Computed values

the reaction Co(tmeda)Cl2* + AlI2* → Co(tmeda)Cl* + AlClI2* on Al/Co-terminated CoAl(110) (tmeda: tetramethylethylenediamine) was studied in r2SCAN+rVV10//rev-vdW-DF2 (remark: this method puts whole depositions too far uphill; the energy of spin polarization is rev-vdW-DF2's; a bond is so stretched that an adsorbate may be little more than its pieces; an adsorbate has partly split; the slab's lower magnetic state isn't used), where its reaction energy (each species adsorbed separately) equals -1.26 eV.
the gas-phase reaction Al(N(CH3)2)2(CH3O) → AlH(N(CH3)2)(CH3O) + CH3NCH2 was studied in transition-state theory on PBE0-D3(BJ) with Lindemann falloff (remark: the same calculation in ωB97M-V missed its lab check on main-group rates; the saddle lies below the separated products), where its log10 of the rate constant in s⁻¹ (300 °C, in 100 Pa of N2) equals -2.7.
Within r2SCAN+rVV10, the etch step *MoI2 + *I → MoI3(g) (the Mo is an adatom, and takes I from the terrace) on Mo(110) bearing 3.6 terrace I per nm² (in-plane supercell area: 1.12 nm2) (remark: not checked against measurements; another form of the site takes a further ligand with no barrier) is found to have a reaction energy (to the adsorbed products, before desorption) of -0.10 eV.
NEtMe2 adsorbed on bare Cu(111) (molecular adsorption, coverage 1.14 nm⁻²) was studied in r2SCAN+rVV10, where its shortest bond from adsorbate N to surface Cu equals 2.23 Å and its largest change in C-N bond length on adsorption equals 0.030 Å.
A surface Co atom (bonded to 9 Co, and to N of the adsorbate; 0.2 Å above the adsorbate-free surface's top heavy atom; one of 2 alike) beside the adsorbed product of the step SiMe3* → SiMe2* + Me* (earlier: SiMe3(NMe2) dissociates at its bond to NMe2) on bare (0001)-oriented cobalt surface (1.19 nm⁻² coverage) was studied in r2SCAN ΔSCF on r2SCAN+rVV10 geometries (remark: its lab check passed, but had no case like this; the product may have lower forms; about the mean of a spin-split line), where its core-level Co 2p3/2 binding-energy shift (relative to the substrate's own line) equals -0.03 eV, its initial-state part of the Co 2p3/2 shift (relative to the substrate's own line) equals -0.05 eV and its final-state (screening) part of the Co 2p3/2 shift (relative to the substrate's own line) equals 0.02 eV.
Within r2SCAN, diffusion of the N vacancy in bulk WC-type TaN (remark: not checked against measurements) is found to have a migration barrier of 4.31 eV.
Within HSE06, H interstitial near the amorphous Al$_2$O$_3$/amorphous SiO$_2$ interface (z = 3.5 Å into a-SiO$_2$ (z = 0 at interface 2), nearest bonded atoms 1 O at q = +1 and 2 Al at q = -1) (remark: one site in one model; a metastable level; its depth differs with its charge; this method missed its lab check) is found to have a transition level above valence band of amorphous Al2O3 (0/-1) of 2.28 eV, a transition level below conduction band of amorphous Al2O3 (0/-1) of 3.16 eV, a transition level above valence band of amorphous SiO2 (0/-1) of 2.76 eV and a transition level below conduction band of amorphous SiO2 (0/-1) of 4.71 eV.
Within HSE06, carbon on the oxygen site (C$_{O}$) in monoclinic ZrO$_2$ (charge +2, spin 1, on the O site with 3 Zr at a mean 2.09 Å, about C1 symmetry, nucleus: O with 4 Zr at 2.13 to 2.32 Å, 2.58 Å from the atom with the most spin) (remark: this charge is never the stable one; the ground state is unsure) is found to have a principal ¹⁷O hyperfine value (smallest in size) of -8.21 MHz, a principal ¹⁷O hyperfine value (middle in size) of -8.37 MHz, a principal ¹⁷O hyperfine value (largest in size) of -16.9 MHz and a core-polarization part of the isotropic ¹⁷O hyperfine coupling of 1.95 MHz.
Within PBE0-D3(BJ), the gas-phase reaction Zr(hmds)(OMe)3 → Zr(OMe)3 + hmds (hmds: bis(trimethylsilyl)amido) is found to have a Zr-N distance to the leaving ligand in the reactant of 2.081 Å, a total Wiberg-Mayer bond order to the leaving ligand of 0.83, a relaxed force constant of the bond that breaks of 237 N/m, a Bader charge on the leaving ligand in the reactant of -0.63 e and an electronic dissociation energy to unrelaxed fragments of 482 kJ/mol.
an extra Zr atom in amorphous TiN (relaxed from the largest voids, mean over sites) was studied in r2SCAN (remark: not checked against measurements; a learned potential made the glass; the glass settled further at some sites), where its solution energy (against bulk Zr) equals -1.21 eV.
An O atom (bonded to 2 In, 1 Ga and 1 Zn; 2.86 Å from the defect) at interstitial H (charge -1; as H on metal; nearest metals Ga at 1.8 Å, In at 2.1 Å, Zn at 2.6 Å, Zn at 2.7 Å and In at 3.0 Å) in non-crystalline In–Ga–Zn oxide with [In]:[Ga]:[Zn] = 2:1:1 was studied in r2SCAN (remark: not checked against measurements; a learned potential made the glass; usually not the lowest form at this charge; without the cell's charged background, about 0.2 eV higher per unit of positive charge; with the core hole its sign may differ), where its initial-state O 1s binding-energy shift (relative to its element's mean in the defect-free film) equals -0.14 eV and its initial-state O 1s binding-energy shift (relative to the same atom without the defect) equals -0.02 eV.
Within RPBE, Al substituting for Co at the coincidence interface of CoAl(110) with Si-terminated 3C-SiC(111) (one antisite atom per 0.90 nm², matched at 8:11 surface cells, rotated by 12.4°, SiC strained by 3.1% and -3.3%) (remark: not checked against measurements; an idealized interface, with no sites tried inside the SiC; the host has moments that may be an artifact; the interface was relaxed in a higher electronic state) is found to have a segregation energy from a substitutional site in bulk CoAl (negative if bound) (most stable site) of -1.08 eV.